DFT results

Compound	Space group	Case	Functional	Remark	Result
a-InZnO (In:Zn = 1:5)	-	O atom (bonded to 1 In and 3 Zn at 1.97 to 2.15 Å), undefected host, quenched structure no. 5	r²SCAN with semicore states	such values missed their lab check; a learned potential made the glass	¹⁷O quadrupole coupling C_Q (eQV_zz/h) -2.07 MHz
Ti substituting for Ta in a stack of amorphous Ta<sub>2</sub>O<sub>5</sub> sandwiched between TiN(001) electrodes, with 5.2 nm⁻² of excess O	-	2.6 Å from the outermost electrode layer at interface 1, site with 1 N + 6 O nearest neighbours, areal density 8.6×10¹³ cm⁻²	HSE06	one site in one model; only its sign was checked against measurements	change in n-type Schottky barrier height, ΔSBH_n (positive with rising EWF) 0.17 eV
amorphous In-Ga-Zn oxide (In:Ga:Zn = 1:3:6)	-	O atom (bonded to 1 In and 2 Ga at 1.84 to 2.14 Å), defect-free, quenched sample 6	r²SCAN with semicore states	such values missed their lab check; a learned potential made the glass	¹⁷O quadrupole coupling C_Q (eQV_zz/h) 5.20 MHz
a shorted capacitor of polar (Pca21) ZrO2 (001) between B-ended TiB2(0001) electrodes	-	8 cation planes thick, AlB2-type TiB2 strained to fit the film, abrupt single-domain model, polarization counted from cubic fluorite	TASK on r²SCAN+rVV10 geometries	not checked against measurements	out-of-plane electric field E<sub>film</sub> (negative if opposed to the polarization P) 4.3 MV/cm
diamond-cubic Ge	Fd-3m	Bi on Ge's site next to P on Ge's site, net spin 0 μB at charge +2 and 1 μB at charge +1	DD-r²SCAN	one charge is never the lowest (negative U); the pair isn't bound at some charges; from an extrapolated curve; such values missed their lab check	structural relaxation energy of the q = +1 state from the atomic positions of the q = +2 state 0.15 eV; Huang–Rhys factor in charge state +1, starting from the geometry of charge state +2 13
CF<sub>4</sub> on the aminated (001) surface of monoclinic HfO<sub>2</sub>, carrying 3.8 bridging NH<sub>2</sub> and 3.8 bridging OH groups per nm²	-	adsorbed as the whole molecule, 0.95 per square nanometre	r²SCAN+rVV10	not checked against measurements; the surface is metastable, as it has a lower form	adsorption energy, negative when adsorption is favourable -0.31 eV
interstitial H near the interface of orthorhombic Hf0.5Zr0.5O2(100) on amorphous Al2O3	-	0.2 Å into the orthorhombic Hf0.5Zr0.5O2 from interface 2, bonded to 1 O at charge +1, bonded to 1 Al at charge -1	HISS	one site in one model; the H stays a proton, with its electrons on the stack's own atoms; its depth differs with its charge; the same calculation in HSE06 missed its lab check	effective correlation energy U for defect charge q = 0 -2.53 eV
diamond(111), with one H on each top C atom	-	ordered monolayer of the alkyne C14H26 (C-H* + R-C≡CH → C-CH=CHR*, R = dodecyl), 4.56 molecules per nm², 1 per cell	BEEF-vdW on rev-vdW-DF2 geometries	not checked against measurements	monolayer formation energy per molecule from the uncoated substrate and the vapor (negative values favorable) -1.66 eV
bilayer of GaSe-type GaInS2 (S-Ga-In-S from the bottom) on SnSe2 sliding from AbC AbbA to AbC BccB stacking	-	bottom-up stacking notation, uppercase anions, strained into a commensurate 1×1 cell	r²SCAN+rVV10	not checked against measurements	lattice constant 3.759 Å; biaxial strain ε applied to the SnSe<sub>2</sub> layer -1.48 %; biaxial strain of the GaSe-type GaInS2 (S-Ga-In-S from the bottom) layer 1.34 %; magnitude of the electrostatic potential step across a lone GaSe-type GaInS2 layer on this lattice 0.342 V; change in the vacuum-to-vacuum electric potential difference, top minus bottom 6.4 mV; switchable out-of-plane polarization P_2D (half the absolute change in dipole per area) 0.028 pC/m
5-atom Nb nanocluster on a bare rutile TiO<sub>2</sub>(110) support	-	lowest total energy among the structures sampled, no cluster-surface reaction	rev-vdW-DF2	the same calculation in r2SCAN+rVV10 missed its lab check; rests on an intact structure that is metastable against reacting with the surface; depends on the slab's thickness	per-atom energy with the bulk metal as zero 1.22 eV; energy to split into supported clusters of 3 and 2 atoms 2.33 eV
a-GaZnO (Ga:Zn = 1:2)	-	Zn atom (bonded to 5 O; to 4 O without the defect; 2.44 Å from the defect) at interstitial H (charge -1; as a hydroxyl; nearest metals Zn at 2.2 Å, Zn at 2.4 Å, Zn at 2.5 Å, Zn at 2.6 Å and Zn at 2.7 Å)	HSE06 on r²SCAN geometries	such values missed their lab check; a learned potential made the glass; metals trap two of the electrons, and in HSE06 such forms are almost never as stable as charge +1; includes a lasting rearrangement of the glass	⁶⁷Zn quadrupolar coupling constant C_Q 11.1 MHz
TaN	P-62m	F migration by the interstitial mechanism, on the way F takes a site of N and pushes that atom out, in the fastest direction, nearly isotropic, under 1 bar each of HF and H2, as if the solution stayed dilute and no compound formed	r²SCAN+rVV10 + harmonic transition-state theory on rescaled r²SCAN geometries and vibrations	not checked against measurements; a lower path may have been missed	log10 permeability in atoms/(m·s) at 100 °C -64.6; log10 permeability in atoms/(m·s) at 400 °C -27.8; log10 permeability in atoms/(m·s) at 800 °C -10.7
TaSi2	P6222	C trapped at a vacancy of Ta, C next to 4 Si, including the vacancy's formation, C taken from diamond, removed Ta referred to the pure element	RPBE on rescaled r²SCAN geometries	not checked against measurements	heat of solution without zero-point correction 5.34 eV
ZrSi<sub>2</sub>	Cmcm, no. 63	scandium diffusion by exchange with a vacancy, Zr-site substitution with a V_Zr partner, c < a < b setting	optB86b-vdW on r²SCAN geometries	not checked against measurements	binding energy of the solute–vacancy pair (positive values mean binding) -0.07 eV
gas-phase protolysis Pt(CH3)2(cod) + CH3SH → Pt(CH3S)(CH3)(cod) + CH4	-	cod: 1,5-cyclooctadiene	transition-state theory with Eckart tunneling on ωB97M-V//ωB97X-D3(BJ)	this method missed its lab check on rates	log10 of the ratio of reaction rate to collision rate at 100 °C in the high-pressure limit -20.5; log10 of the ratio of reaction rate to collision rate at 200 °C in the high-pressure limit -17.6; log10 of the ratio of reaction rate to collision rate at 300 °C in the high-pressure limit -15.5; log10 of the ratio of reaction rate to collision rate at 400 °C in the high-pressure limit -14.1
fluorine-terminated bixbyite-type In<sub>2</sub>O<sub>3</sub>(111) with a F surface density of 3.4 nm⁻²	-	ligand transfer F* + HI → I* + HF, which hands I to a top In atom (originally bonded to 3 O and 3 F), 1.78 nm^2 surface supercell	transition-state theory on rev-vdW-DF2//r²SCAN+rVV10	r2SCAN+rVV10 missed its lab check on barriers; the reagent may bind far more strongly at the surface's O	base-10 logarithm of the forward rate constant in s⁻¹ at 150 °C, with the adsorbed state as the initial state 5.8; base-10 logarithm of the forward rate constant in s⁻¹ at 250 °C, with the adsorbed state as the initial state 7.0; base-10 logarithm of the forward rate constant in s⁻¹ at 350 °C, with the adsorbed state as the initial state 7.8
InMe3 adsorbed on β-Si3N4(10-10) with 4.5 NH2 and 4.5 NH per nm²	-	adsorbed as the whole molecule, 0.76 per square nanometre	ωB97M-V//r²SCAN+rVV10	not checked against measurements	adsorption energy, negative when adsorption is favourable -1.31 eV
4H polytype SiC(11-20), adsorbed F coverage 11.2 nm⁻² on the initially clean surface	-	reaction F(g) → F(surface), 1.07 nm^2 surface supercell	rev-vdW-DF2//r²SCAN+rVV10	r2SCAN+rVV10 missed its lab check on metals; a rebuilt layer, which a real surface needn't reach	mean differential reaction energy over the range from zero to this coverage -5.55 eV
the reaction MoCpN* → Mo(Cp)* + N* on Mo(110)	-	-	harmonic transition-state theory on RPBE//rev-vdW-DF2	an adsorbate's ring lies on the surface, and has nearly left its metal	log10 of the reverse rate constant in s⁻¹ at 300 °C, per site at unit coverages 8.2
the reaction Hf(NH)Br3* → HfBr3* + NH* on Hf/N-terminated HfN(100)	-	-	optB88-vdW//rev-vdW-DF2	the same calculation in rev-vdW-DF2 missed its lab check; only an estimate, as no saddle converged	activation energy from the adsorbed reactant 2.38 eV
zinc-blende AlAs	-	diffusion of the Ga<sub>Al</sub>-V<sub>Al</sub> complex, path: the lowest for long-range travel, charge -3	r2SCAN	a rival form or path lies close; not checked against measurements	diffusion barrier at -1.5% volume change under isotropic (hydrostatic) strain 1.901 eV; diffusion barrier at +1.5% volume change under isotropic (hydrostatic) strain 1.901 eV; migration energy at -2% biaxial strain in the (001) plane for the most favorable orientation 1.720 eV; migration energy at +2% biaxial strain in the (001) plane for the most favorable orientation 1.765 eV; lowest migration barrier over all orientations with uniaxial stress along [110] giving -1% strain 1.846 eV; lowest migration barrier over all orientations with uniaxial stress along [110] giving +1% strain 1.871 eV
solid Ba(C14H23)2(thf) (C14H23 has SMILES CC(C)c1cc(C(C)C)c(C(C)C)[cH-]1)	-	molecular crystal, C2/c symmetry, primitive-cell Z = 2, hypothetical structure with the Sr analogue as template	r²SCAN+rVV10//rev-vdW-DF2	the same calculation in rev-vdW-DF2 missed its lab check on differences between like compounds	sublimation enthalpy ΔH<sub>sub</sub> at 298 K 186.9 kJ/mol
decomposition of surface-bound SiCl<sub>2</sub> to surface-bound SiCl and chlorine adatom on Rh(100)	-	-	RPBE//rev-vdW-DF2	not checked against measurements	energy change of the surface reaction, each species adsorbed on its own -1.23 eV
rutile SnO<sub>2</sub>	P4<sub>2</sub>/mnm, no. 136	chromium replacing tin (Cr<sub>Sn</sub>), net magnetization 1 μB (q = +1), 2 μB (q = 0)	DD-r²SCAN	the spin is unsure; such values missed their lab check	vertical PL energy, conduction band electron captured by the defect at q = +1 2.51 eV; E<sub>opt</sub> (vertical), hole photoionization to the valence band from charge +1 1.48 eV
amorphous indium gallium zinc oxide with an atomic ratio of In:Ga:Zn = 1:2:1	-	O atom (bonded to 1 In, 1 Ga and 2 Zn; 2.83 Å from the defect) at an O vacancy holding two H (charge 0; as two H on metals; the missing O was bonded to 1 In, 1 Ga and 1 Zn; nearest metals Zn at 1.8 Å, Ga at 2.1 Å, In at 2.6 Å, Ga at 3.1 Å and Ga at 3.2 Å)	HSE06 on r²SCAN geometries	such values missed their lab check; a learned potential made the glass	¹⁷O quadrupole coupling C_Q (eQV_zz/h) 3.01 MHz
rocksalt MgO/ZnO (110) superlattice	-	2 and 2 cation planes in turn, stress-free, space group Pmmn, pseudocubic axes a ≤ b	LDA	the same calculation in PBEsol on the r2SCAN+rVV10 structure missed its lab check	ε<sub>∞</sub> along a 3.92; electronic dielectric constant ε<sub>∞</sub> along b 3.92; high-frequency dielectric constant along c 4.10
gas-phase reaction NbF<sub>4</sub>I + HI → NbF<sub>3</sub>I<sub>2</sub> + HF	-	-	transition-state theory with Eckart tunneling on PBE0-D3(BJ)//ωB97X-D3(BJ)	the same calculation in ωB97M-V missed its lab check on rates	log10(k<sub>∞</sub>/cm³ molecule⁻¹ s⁻¹) at 100 °C -18.6; log10(k<sub>∞</sub>/cm³ molecule⁻¹ s⁻¹) at 200 °C -17.6; log10(k<sub>∞</sub>/cm³ molecule⁻¹ s⁻¹) at 300 °C -16.9; log10(k<sub>∞</sub>/cm³ molecule⁻¹ s⁻¹) at 400 °C -16.3
substitutional Zr on the Si site near the interface of orthorhombic Hf<sub>0.5</sub>Zr<sub>0.5</sub>O<sub>2</sub>(100) on amorphous SiO<sub>2</sub>	-	1.5 Å from interface 1 in a-SiO<sub>2</sub>, coordinated by 4 O	TASK	one site in one model; the same calculation in HSE06 missed its lab check	effective correlation energy U for defect charge q = -1 0.49 eV
hydroxylated MgO(111), with 13.1 bridging OH per nm²	-	reaction O-H* + SiH3(NiPr2) → O-SiH3* + HNiPr2 (first ligand exchange), slab area 0.91 nm² per cell	RPBE//r²SCAN+rVV10	r2SCAN+rVV10 missed its lab check on barriers; a higher saddle may lie on the way; a lower path may exist	E<sub>a</sub> (largest rise from a local minimum to a saddle point) 1.38 eV; E(TS) − E(separated reactants) 1.74 eV; barrier of the reverse reaction (largest minimum-to-saddle energy rise) 2.14 eV; effective activation barrier E<sub>eff</sub> (maximum height of any state above any preceding state, desorption included) 1.74 eV
amorphous In-Ga oxide (In:Ga = 1:5)	-	O atom (bonded to 1 In and 2 Ga; 3.96 Å from the defect) at an O vacancy with one H 2.8 Å away (charge -1; as H on metal; the missing O was bonded to 3 Ga; the metals nearest to the vacant site are Ga at 1.5 Å, Ga at 1.7 Å, Ga at 2.2 Å, Ga at 3.2 Å and Ga at 3.3 Å)	r2SCAN	not checked against measurements; a learned potential made the glass; metals trap two of the electrons, and in HSE06 such forms are almost never as stable as charge +1; without the cell's charged background, about 0.2 eV higher per unit of positive charge; with the core hole its sign may differ	initial-state contribution to the O 1s binding energy shift from the average over O atoms in the defect-free film -0.35 eV; initial-state contribution to the O 1s binding energy shift, referenced to the same atom with no defect present -0.01 eV
amorphous SiO2 with 4.1 Si-CH3 per nm²	-	surface Si atom (bonded to 3 O, and to O of the adsorbate; 1.5 Å below the adsorbate-free surface's top heavy atom) beside reacted NO (turned into CH3NO (with CH3 from the slab, on Si)), coverage 0.69 per nm²	r²SCAN+rVV10	one small patch, and a learned potential made the glass; other products may be lower	shortest Si–O bond 1.60 Å; Si-O bond length (max) 1.65 Å; silicon–oxygen bond distance to the adsorbate 1.67 Å
ScF<sub>3</sub>(100) at its fivefold site	-	reaction Sc(NMe3)2* + 3 F* → Sc vacancy + ScF3(NMe3)2(g) at a top Sc atom (originally bonded to 5 F), 1.62 nm^2 surface supercell	ωB97M-V//r²SCAN+rVV10	not checked against measurements; a state may be metastable; includes a rearrangement of the surface; the vacancy's form may be peculiar to r2SCAN+rVV10	E<sub>des</sub> of the etch product 3.84 eV